Compound & Symmetry & Theory & Remark & Mean electron effective mass [electron masses] \\
\hline
TaNbSe$_5$ & #1 & r²SCAN & doubtful: the gap is so narrow that the bands may be inverted & 0.59 \\